Formula; Space group; Case; Functional; Remark; Result
clean (2×1)-reconstructed Si0.75Ge0.25(001) under −1.0% epitaxial strain, matched to Si; -; "reaction PH3(g) → PH2* + H* (dissociative adsorption; PH2 goes to the Si atom and H to the Ge atom) at the two atoms of one dimer (bare Si and bare Ge), 2.36 nm² cell"; r2SCAN+rVV10; "not checked against measurements; one random arrangement of the alloy"; "adsorption energy before reaction (negative if bound) -1.30 eV; energy of reaction, from isolated reactants to product -1.89 eV"
InGaZnO4 (R3m) with Ta on 25% of the Zn sites (3.1×10²¹ cm⁻³); -; crystal with Ga and Zn in separate layers, periodic array of neutral dopants, at the undoped r2SCAN lattice, site symmetry m, no spin-orbit coupling; r²SCAN; "not checked against measurements; another form is close in energy, and other methods may prefer it"; "magnetic moment per dopant atom 1.18 μ_B; spin magnetic moment at the Ta site 0.77 μ_B; spin moment on the atoms adjacent to Ta 0.03 μ_B"
pristine InP (110) facet; -; "surface In atom (bonded to 3 P, and to Br of the adsorbate; 0.2 Å below the adsorbate-free surface's top heavy atom) beside reacted HBr (split into Br (on In) and H (on P)), coverage 0.68 per nm²"; r2SCAN+rVV10; other products may be lower; "d_min(In–P) 2.55 Å; largest bond length d(In–P) 2.59 Å; In(surface)-Br(adsorbate) bond distance 2.57 Å"
the reaction N2* → 2 N* on Si-terminated IrSi(011) (axes b < a < c); -; -; harmonic transition-state theory on optB88-vdW//rev-vdW-DF2; "the same calculation in rev-vdW-DF2 missed its lab check on barriers; a much lower path may exist"; "200 °C forward rate constant, log10(k/s⁻¹) -23.3; 300 °C forward rate constant, log10(k/s⁻¹) -17.6; 400 °C forward rate constant, log10(k/s⁻¹) -13.6; log10(k_rev/s⁻¹) at 300 °C, per site at unit coverages -0.1; log₁₀ of the surface reaction probability per collision from the gas phase at 300 °C -29.6"
TiN(111), with a full layer of O in the places of the next N, and H on one O in three; -; "F atom (in C4HF5, which has no bond to the surface; bonded to C; F-C 1.34 Å) of reacted hexafluorobutadiene (split into C4HF5 (with H from the slab, with no bond to the surface) and HF (with H from the slab, with no bond to the surface)), coverage 1.08 per nm²"; r2SCAN ΔSCF on r2SCAN+rVV10 geometries; "its lab check passed, but had no case like this; an idealized termination; other products may be lower; a charge-transfer final state, so the main line may lie higher"; F 1s core-level binding energy (CLBE, Fermi-level reference, aligned to one measured peak) 687.35 eV
hexagonal lanthanum oxide; -; C(O), on the 1a site with 6 La + 6 O neighbours at a mean 2.94 Å; r²SCAN; the spin is unsure; "μ_C in the PAW sphere at defect charge state q = +2 0.64 μ_B; μ_C in the PAW sphere at defect charge state q = 0 0.75 μ_B; μ_C in the PAW sphere at defect charge state q = -1 0.36 μ_B"
the reaction Al(CH3CH(CH2)CH3)3F* → Al(CH3CH(CH2)CH3)2F* + CH3CH(CH2)CH3* on Al-terminated Al3Ti(110); -; -; harmonic transition-state theory on r2SCAN+rVV10//rev-vdW-DF2; "the same calculation in rev-vdW-DF2 missed its lab check on barriers; an earlier saddle may be higher; only an estimate, as no saddle converged"; "200 °C forward rate constant, log10(k/s⁻¹) 8.0; 300 °C forward rate constant, log10(k/s⁻¹) 9.0; 400 °C forward rate constant, log10(k/s⁻¹) 9.7; log10(k_rev/s⁻¹) at 300 °C, per site at unit coverages 6.4"
titanium disilicide; No. 70; Sn(Ti); r²SCAN; not checked against measurements; Sn impurity formation energy, referenced to bulk Sn and bulk Ti 4.85 eV
the gas-phase dissociative electron attachment e⁻ + ZnMe(OCH2CF3) → Zn(OCH2CF3)⁻ + CH3; -; -; r2SCAN-D4//ωB97X-D3(BJ); not checked against measurements; thermochemical threshold Eth(0 K) 1.03 eV
diamond cubic Si; Fd-3m; interstitial Cl, net spin 0 μB at charge +1 and 1 μB at charge 0; HISS; "depends on the cell's size; such barriers missed their lab check, and real ones can be far lower"; Eb (Marcus), electron capture, q = +1 0.01 eV
rock salt Al0.67Sc0.33N with B on 12.5% of the cation sites; -; stress-free, one quasi-random Al26Sc16B6N48 cell; r²SCAN; the same calculation in r2SCAN+rVV10 missed its lab check; energy above the wurtzite phase 168.4 meV per formula unit
Ce-substituted Pca2₁ HfO2, 6.25% of cation sites; -; stress-free, one quasi-random Hf30Ce2O64 cell, uniform polarization reversal with the polar and spacer layers swapping roles; r2SCAN+rVV10; -; "mean anion displacement between the two polarization states, relative to the cations 0.559 Å; path-averaged dynamical charge of the anion -1.94 e"
4H-SiC; P63mc; interstitial Co; HSE06; "a lower state may be missing; less sure for a partly filled d or f shell; the host's gap may be too narrow; this method missed its lab check"; "trap level Et − Ev (+/-) 2.03 eV; trap depth Ec − Et (+/-) 1.11 eV"
AgO; P42/mmc; r2SCAN structure; r2SCAN + Boltzmann transport with a constant mean free path; not checked against measurements; "transverse orbital magnetoresistance ratio averaged over three axes for field times mean free path of 100 T nm 0.73 %; transverse orbital magnetoresistance ratio averaged over three axes for field times mean free path of 1000 T nm 24 %; orbital magnetoresistance with field parallel to current (average of three axes, B times mean free path = 100 T nm) 0.25 %; orbital magnetoresistance with field parallel to current (average of three axes, B times mean free path = 1000 T nm) 8.0 %"
amorphous InGaZnO4 with a low mass density of 4.75 g cm⁻³; -; "O atom (bonded to 1 In, 2 Ga and 1 Zn; to 1 In and 2 Ga without the defect; 2.88 Å from the defect) at an O vacancy holding one H (charge +1; as H on metal; the missing O was bonded to 1 In and 2 Ga; nearest metals In at 2.0 Å, Ga at 2.7 Å, Ga at 2.9 Å, Zn at 3.2 Å and Zn at 3.3 Å)"; r²SCAN; "not checked against measurements; a learned potential made the glass; includes a lasting rearrangement of the glass; without the cell's charged background, about 0.2 eV higher per unit of positive charge; with the core hole its sign may differ"; "initial-state contribution to the O 1s binding energy shift from the average over O atoms in the defect-free film 0.62 eV; O 1s binding energy shift in the initial-state approximation, relative to the same atom without the defect 0.11 eV"
bare W(110); -; "reaction Mo(MeCp)(CO)2(NO) → O* + C8H7MoNO2* (Mo(MeCp)(CO)2(NO) = dicarbonyl(methylcyclopentadienyl)(nitrosyl)molybdenum) at a full inhibitor layer of acetylacetone (enol) (bound by Hacac → C5H7O2* + ½ H2; 2.7 per nm²), 1.48 nm² cell"; optB88-vdW//r2SCAN+rVV10; "not checked against measurements; a spectator ligand has slipped on or left its metal"; reaction energy to the adsorbed products, relative to the separated reactants -1.33 eV